Calculated properties

ωB97M-V/C-PCM//B3LYP-D4 predicts that the aqueous cleavage of the Si-O bond of Si(OH)2-O in the ring Si(OH)2O(SiH2O)4 (a cluster model of SiO2) by HO2⁻ (keeping its O-O bond) (3 further explicit waters, etchant at 1 mol/L, associative path) (remark: this method missed its lab check; the change with temperature is unreliable) has a log10(k_Eyring/s⁻¹) per bond at 80 °C with 1 mol/L etchant of 4.7.
HSE06 ΔSCF predicts that an added S atom (bonded to 1 O at 1.64 Å and 2 Al at 2.35 to 2.45 Å; 5.6 Å into the amorphous Al2O3 from the interface) at an O vacancy with added S (charge +2; 5.6 Å into the amorphous Al2O3 from the interface) in a stack of a-Al₂O₃/a-InGaZnO₄ stack (remark: atoms' shifts narrowly missed their lab check; one small model of the interface; includes a wider rearrangement of the stack) has a core-level S 2p3/2 binding energy (on a scale that puts the mean O 1s line of the amorphous Al2O3 at 531 eV, calibrated to one measured line of each element) of 164.60 eV.
LAK predicts that interstitial N in a stack of amorphous ZrO₂ between TiN(001) electrodes with 5.2 extra O per nm² (distance to the outermost electrode plane 0.9 Å, interface 1, sheet density 8.6×10¹³ cm⁻²) (remark: one site in one model; only its sign was checked against measurements) has a Δφ_bn (positive if EWF rises) of -0.05 eV.
PBEsol on HSE06 geometries gives the Mg_{Si}–Si_{C} center in 4H-SiC [P6₃mc, hexagonal] (4H polytype, charge +1, spin 1/2, on the hexagonal site of Si and the quasi-cubic site of C, about Cs symmetry, nucleus: Si with 3 C at 1.87 to 1.90 Å and 1 Si at 2.30 Å, 2.3 Å from the atom with the most spin) (remark: this charge is never the stable one; the isotropic part lacks core polarization) a ²⁹Si isotropic hyperfine coupling constant of 7.57 MHz and an A_dip(²⁹Si) (A∥ = A_iso + 2A_dip) of 0.34 MHz.
LC-ωPBE-D3(BJ)/SMD//B3LYP-D4 gives aqueous-phase scission by HCl of the Al–O linkage in the [Al(OH)₃–OSi(OH)₃]⁻ cluster representing a silicate of aluminum (3 extra explicit H2O, [preassociated etchant] = 1 M, via initial coordination of the entering group to the metal) (remark: this method missed its lab check; the change with temperature is unreliable; the metal has fewer neighbors than in many solids, so may react far more easily than its film; the metal may hold too few waters; ωB97M-V's barriers on metals are below measured ones; forms with a further bridge, which can be much lower, were left out) a log10(k_Eyring/s⁻¹) per bond at 80 °C with 1 mol/L pre-associated etchant of 5.7.
r²SCAN+rVV10 predicts that the reaction SnH2* → Sn* + H2(g) (elimination from an adsorbed fragment; the group's H leaves with one of its own H atoms) bridging the two atoms of one dimer (Ge and Ge) on otherwise H-covered Si(001)-2×1, with its top layer of Ge (2.36 nm² supercell) (remark: not checked against measurements) has a ΔE_rxn (to separated products) of 0.17 eV.
r2SCAN gives the Al_{Ge}–V_{O} center in alpha-quartz GeO₂ [P3₁21, trigonal] (defect charge of +1) (remark: such values missed their lab check) an initial-state O 1s core-level shift ΔE_B with respect to the perfect crystal for the atom at 2.2 Å from the defect centre of 1.12 eV, an initial-state O 1s core-level shift ΔE_B with respect to the perfect crystal for the atom at 2.6 Å from the defect centre of -0.71 eV, an initial-state Ge 2p core-level shift ΔE_B with respect to the perfect crystal for the atom at 2.7 Å from the defect centre of 1.49 eV, an initial-state O 1s core-level shift ΔE_B with respect to the perfect crystal for the atom at 2.8 Å from the defect centre of -0.69 eV, an initial-state O 1s core-level shift ΔE_B with respect to the perfect crystal for the atom at 3.1 Å from the defect centre of 0.88 eV and an oxygen 1s initial-state core-level shift (CLS) in binding energy with respect to the pristine crystal, for the one atom with the lower value among 2 inequivalent types 3.2 Å from the center of the defect of -0.68 eV.
RPBE on rescaled r²SCAN geometries gives a freestanding 0.61 nm (112) film of tetragonal Pt₂Si [I4/mmm, tetragonal] (3-layer slab) an electronic density of states at the Fermi energy, N(E_F) of 0.256 states/(eV atom).
r²SCAN-D4//ωB97X-D3(BJ) predicts that gaseous Hf(O)H2 (name: dihydridooxohafnium) has an adiabatic electron affinity (AEA) of 1.51 eV.
r2SCAN predicts that an O atom (bonded to 1 In, 1 Ga and 1 Zn; 3.43 Å from the defect) at an O vacancy holding one H (charge -1; as H on metal; the missing O was bonded to 2 Ga and 2 Zn; nearest metals Ga at 1.6 Å, Zn at 1.7 Å, Zn at 2.0 Å, Ga at 2.5 Å and Zn at 3.4 Å) in non-crystalline InGaZnO₄ formed by cooling at 3 kelvin per picosecond (remark: such values missed their lab check; a learned potential made the glass; it may ionize in a larger cell; metals trap two of the electrons, and in HSE06 such forms are almost never as stable as charge +1) has a ¹⁷O quadrupole coupling constant (C_Q) of 5.50 MHz and a quadrupolar asymmetry parameter η_Q of 0.30.
HSE06 predicts that the P_{Si}–P_{Si} center in orthorhombic Si₂N₂O [Cmc2₁, orthorhombic] (charge -1, spin 1/2, about C1 symmetry, nucleus: Si with 1 O at 1.63 Å and 3 N at 1.70 to 1.74 Å, 3.8 Å from the atom with the most spin) (remark: this charge is never the stable one; the isotropic part lacks core polarization) has a ²⁹Si isotropic hyperfine coupling constant of -3.92 MHz and an A_dip(²⁹Si) (A∥ = A_iso + 2A_dip) of -0.53 MHz.
DD-PBE0 on HSE06 geometries predicts that C on O's site next to Ti on Hf's site in HfO2 [Pca21] (charge +1, spin 1/2, on the O site with 3 Hf at a mean 2.10 Å, about C1 symmetry, nucleus: O with 3 Hf at 2.04 to 2.12 Å, 2.64 Å from the atom with the most spin) (remark: this charge is never the stable one; the electron may be partly the host's own) has an isotropic ¹⁷O HFCC of -11.3 MHz, a uniaxial hyperfine constant b of the oxygen-17 nucleus (A∥ = a + 2b) of -3.99 MHz, a ¹⁷O C_Q of 1.89 MHz and a Voronoi spin population of the atom of 0.026 electrons.
rev-vdW-DF2 gives an ordered monolayer of the carboxylic acid C7H6O2 (R-COOH → RCOO* + ½ H2, R = phenyl) on bare TiC(100) (3.57 molecules per nm², 1 per cell) (remark: this kind of calculation missed its lab check; such tilts were far too large) a tilt angle of the tails relative to the surface normal of 3 degrees.
r²SCAN with semicore states predicts that a Ga atom (bonded to 5 O at 1.91 to 2.07 Å) in Ga-Zn-O in the amorphous phase (Ga:Zn at. ratio 5:1) (quenched structure 6, no defects) (remark: such values missed their lab check; a learned potential made the glass; the sign means little, as η is near 1) has a nuclear quadrupole coupling constant C_Q of ⁷¹Ga of 15.5 MHz.
optB86b-vdW on r²SCAN geometries predicts that dissolved Sn in ZrSi2 [Cmcm] (rich limits set by the pure elements or spontaneous vacancies, ignoring other compounds) (remark: the same calculation in r2SCAN missed its lab check) has an activation energy for Si-vacancy-mediated diffusion at equilibrium under Zr-rich conditions, referenced to the most stable site of 0.86 eV and an activation energy for Si-vacancy-mediated diffusion at equilibrium under Si-rich conditions, referenced to the most stable site of 1.87 eV.
DLPNO-CCSD(T)/CBS//B3LYP-D4 plus ωB97M-V/SMD solvation gives breaking of the silicon-oxygen (Si-O) bond of Si(CH₂OH)(OH)₂-OSiH₃, a cluster model of a low-k film or a silane monolayer, by the F⁻ anion in water (3 additional explicit H₂O, etchant at 1 mol L⁻¹, associative reaction path) (remark: this method missed its lab check; the change with temperature is unreliable) a log10(k_Eyring/s⁻¹) per bond at 80 °C with 1 mol/L etchant of 2.6.